Calculated properties

formula & space group & method & electron effective mass [m₀] \\
\hline
NpTlLiCl$_{6}$ & No. 163 & r2SCAN+rVV10 & 26.00 \\
MnBiRbTe$_{3}$ & No. 11 & r2SCAN+rVV10 & 0.56 \\
VCaP$_{4}$O$_{12}$ & No. 15 & r2SCAN+U & 0.54 \\
TlNaCs$_{2}$Br$_{6}$ & No. 225 & r2SCAN+rVV10 & 0.32 \\
LiAgCu2Cl4 & I-42m & r²SCAN & 0.38 \\
γ-manganese tetraphosphide & - & r²SCAN & 2.70 \\
C$_{6}$H$_{12}$N$_{2}$S$_{2}$ & No. 14 & r2SCAN+rVV10 & 2.40 \\
C20H10Br2N2 & C2/c & r2SCAN+rVV10 & 3.30 \\